* clean Ru(0001) surface, reaction HfCp(NMe2)3 → C11H22HfN3* + H* (by C-H scission; HfCp(NMe2)3 = (cyclopentadienyl)tris(dimethylamido)hafnium) at a full inhibitor layer of 1,2,4-triazole (bound by triazole → C2H3N3*; 3.8 per nm²), 1.57 nm² surface unit cell, gas-phase pressure of 10 Pa: transition-state theory on rev-vdW-DF2//r²SCAN+rVV10 (remark: not checked against measurements; assumes that the H is carried off; with estimated vibrations) log10 of the net rate per site in s⁻¹, ignoring competing reactions (150 °C) -10.6, log10 of the net rate per site in s⁻¹, ignoring competing reactions (250 °C) -9.9, log10 of the net rate per site in s⁻¹, ignoring competing reactions (350 °C) -9.4
* amorphous Al₂O₃ film surface with an areal OH density of 7.2/nm², reaction [C4H9O3P]H* + Mo(NtBu)2(NMe2)2 → [C4H9O3P]Mo(NtBu)2(NMe2)* + HNMe2 (Mo(NtBu)2(NMe2)2 = bis(tert-butylimido)bis(dimethylamido)molybdenum) at a full inhibitor layer of butylphosphonic acid (bound by BuPO3H2 + OH* → PC4H10O3* + H2O; 5.4 per nm²), 1.11 nm² surface unit cell, gas-phase pressure of 10 Pa: transition-state theory on ωB97M-V//r²SCAN+rVV10 (remark: not checked against measurements; a chelated product may be lower; crowded by its periodic images; one patch of a glass that a learned potential made; the reference layer relaxed to a lower form; the slab has a lower form; with estimated vibrations) log10 of the net rate per site in s⁻¹, ignoring competing reactions (150 °C) -6.5, log10 of the net rate per site in s⁻¹, ignoring competing reactions (250 °C) -5.9, log10 of the net rate per site in s⁻¹, ignoring competing reactions (350 °C) -5.5
* clean Mo(110) surface, reaction SiH3(NiPr2) → SiH2(NiPr2)* + H* (SiH3(NiPr2) = (diisopropylamino)silane) at a full inhibitor layer of butanethiol (bound by BuSH → C4H9S* + ½ H2; 5.9 per nm²), 1.54 nm² surface unit cell, gas-phase pressure of 10 Pa: transition-state theory on optB88-vdW//r²SCAN+rVV10 (remark: not checked against measurements; from a constrained structure, not a true saddle; the final products' energy is unknown; the inhibitors move aside, over an unknown barrier; the top may be a constrained point on the way into the layer; with estimated vibrations) log10 of the net rate per site in s⁻¹, ignoring competing reactions (150 °C) -39.6, log10 of the net rate per site in s⁻¹, ignoring competing reactions (250 °C) -32.4, log10 of the net rate per site in s⁻¹, ignoring competing reactions (350 °C) -27.4
* amorphous SiO₂ film surface with an areal OH density of 4.1/nm², reaction O-H* + Ru(acac)3 → O-Ru(acac)2* + Hacac (Ru(acac)3 = tris(acetylacetonato)ruthenium) at a full inhibitor layer of acetic acid (bound by AcOH + OH* → C2H3O2* + H2O; 3.4 per nm²), less one molecule per cell,, 1.45 nm² surface unit cell, gas-phase pressure of 10 Pa: transition-state theory on HSE06-D3(BJ)//r²SCAN+rVV10 (remark: not checked against measurements; crowded by its periodic images; from a constrained structure, not a true saddle; one patch of a glass that a learned potential made; the slab has a lower form; the top may be a constrained point on the way into the layer; with estimated vibrations) log10 of the net rate per site in s⁻¹, ignoring competing reactions (150 °C) -13.0, log10 of the net rate per site in s⁻¹, ignoring competing reactions (250 °C) -11.5, log10 of the net rate per site in s⁻¹, ignoring competing reactions (350 °C) -10.4